At the ωB97M-V/C-PCM//B3LYP-D4 level, the aqueous reaction Si(NH2)3-NHSiH3 + HF + H3O⁺ (Si–N cleavage, silicon nitride cluster model) (3 more waters included explicitly, 1 mol dm⁻³ etchant with its components already associated, proceeds associatively, not by the lowest path found) (remark: this method missed its lab check; ωB97M-V's Si-N barriers are far below those from measured etch rates) shows a Δ‡G at 25 °C (greatest increase from the reactants or any preceding local minimum) of 74.3 kJ/mol.

According to LC-ωPBE-D3(BJ)/SMD//B3LYP-D4, the aqueous cleavage of the Ga-O bond of Ga(OH)2(H2O)-OZn(OH)(H2O)2 (a cluster model of an oxide of In, Ga, Zn or Sn, such as IGZO or ITO) by water (hydrolytic cleavage in neat water with 3 additional explicit waters) (remark: this method missed its lab check; the metal has fewer neighbors than in many solids, so may react far more easily than its film; the metal may hold too few waters; ωB97M-V's barriers on metals are below measured ones; forms with a further bridge, which can be much lower, were left out) has a Δ‡G at 25 °C (greatest increase from the reactants or any preceding local minimum) of 47.4 kJ/mol and a common logarithm of the transition-state theory (TST) rate per bond per second in pure water at 25 °C of 4.5.